Ag2 Si2 Tb1 [I4/mmm] by r²SCAN (remark: 4f moments left out) -> net magnetization 0.00 Bohr magnetons per atom
Ti3Ir2B2 [Cmmm] by r²SCAN -> net magnetization 0.00 Bohr magnetons per atom